Simulation summary

formula  space group  case  theory  result
NiPd2As2  Ibam  no spin  r2SCAN  formation energy from the elements -0.38 eV/atom
ZrTe₂Se  P2₁/m  -  rev-vdW-DF2  formation energy from the elements -0.83 eV/atom
BaScPb  I4/mmm  -  r²SCAN+rVV10  mean atomic volume 34.6 Å3/atom
Sr₄Ti₃GeO₁₂  Im-3m  -  rev-vdW-DF2  net spin moment 0.00 Bohr magnetons per atom